Calculated properties

compound & system & theory & remark & initial-state part of the N 1s shift (relative to N bonded to 2 C and Sn in gaseous Sn(NMe2)4, after adding the adsorbate-free surface's work function) [eV] \\
\hline
TaN(100) (cubic, clean, distorted) & N atom (bonded to 2 C and Sn; N-C 1.45 Å, N-Sn 2.07 Å) of intact adsorbed Sn(NMe2)4, coverage 0.65 × 10¹⁴ cm⁻² & r2SCAN ΔSCF on r2SCAN+rVV10 geometries & not checked against measurements; the thin slab distorts; the surface is metastable, as it has a lower form; the slab is probably too thin, so it may be 0.4 eV off; at best metastable, as a reacted form is lower & 0.40 \\